When a single O atom inserted into amorphous Ti42Si8N50 (mean over cells, most stable site half filled in equilibrium with ideal triplet O2 gas) is calculated with PBEsol on rescaled r2SCAN geometries (remark: not checked against measurements; a learned potential made the glass), the log₁₀[p_gas(25 °C)/bar] is -138.7, the log₁₀[p_gas(100 °C)/bar] is -108.9 and the log₁₀[p_gas(400 °C)/bar] is -56.2. When a single Cl atom inserted into amorphous WSi2 (mean over cells, most stable site half filled in equilibrium with ideal Cl2 gas) is calculated with RPBE on rescaled r2SCAN geometries (remark: not checked against measurements; the glass itself settled at a site, which makes this unsure; a site's energy may be too low, if the glass itself settled; a most stable site has a host atom moved to another place, and a lower one may have been missed; a learned potential made the glass), the log₁₀[p_gas(25 °C)/bar] is 47.4, the log₁₀[p_gas(100 °C)/bar] is 39.8 and the log₁₀[p_gas(400 °C)/bar] is 26.1. When a single O atom inserted into amorphous W4N (mean over cells, most stable site half filled in equilibrium with ideal triplet O2 gas) is calculated with RPBE on rescaled r2SCAN geometries (remark: not checked against measurements; the glass itself settled at a site, which makes this unsure; a most stable site has a host atom moved to another place, and a lower one may have been missed; a learned potential made the glass), the log₁₀[p_gas(25 °C)/bar] is -64.4, the log₁₀[p_gas(100 °C)/bar] is -49.5 and the log₁₀[p_gas(400 °C)/bar] is -23.2. When a single O atom inserted into amorphous Ta4N5 (mean over cells, most stable site half filled in equilibrium with ideal triplet O2 gas) is calculated with PBEsol on rescaled r2SCAN geometries (remark: not checked against measurements; a most stable site has a host atom moved to another place, and a lower one may have been missed; a learned potential made the glass), the log₁₀[p_gas(25 °C)/bar] is -132.4, the log₁₀[p_gas(100 °C)/bar] is -103.9 and the log₁₀[p_gas(400 °C)/bar] is -53.4. When a single Cl atom inserted into amorphous Ti37Al27C36 (mean over cells, most stable site half filled in equilibrium with ideal Cl2 gas) is calculated with DFT (r2SCAN) (remark: not checked against measurements; a site's energy may be too low, if the glass itself settled; a most stable site has a host atom moved to another place, and a lower one may have been missed; a learned potential made the glass), the log₁₀[p_gas(25 °C)/bar] is -13.7, the log₁₀[p_gas(100 °C)/bar] is -9.2 and the log₁₀[p_gas(400 °C)/bar] is -1.2. We ran DFT (r2SCAN) on a single H atom inserted into amorphous WSi2 (mean over cells, most stable site half filled in equilibrium with ideal H2 gas) (remark: not checked against measurements; a cell of the glass isn't fully settled; a learned potential made the glass) and found that its log₁₀[p_gas(25 °C)/bar] is 8.3, its log₁₀[p_gas(100 °C)/bar] is 7.9 and its log₁₀[p_gas(400 °C)/bar] is 7.4. When a single N atom inserted into amorphous TaN (mean over cells, most stable site half filled in equilibrium with ideal N2 gas) is calculated with DFT (r2SCAN) (remark: not checked against measurements; the glass itself settled at a site, which makes this unsure; a most stable site has a host atom moved to another place, and a lower one may have been missed; a learned potential made the glass), the log₁₀[p_gas(25 °C)/bar] is -53.8, the log₁₀[p_gas(100 °C)/bar] is -41.1 and the log₁₀[p_gas(400 °C)/bar] is -18.7. We ran DFT (r2SCAN) on a single O atom inserted into amorphous Ru37Ta37N26 (mean over cells, most stable site half filled in equilibrium with ideal triplet O2 gas) (remark: not checked against measurements; a learned potential made the glass) and found that its log₁₀[p_gas(25 °C)/bar] is -105.8, its log₁₀[p_gas(100 °C)/bar] is -82.6 and its log₁₀[p_gas(400 °C)/bar] is -41.6.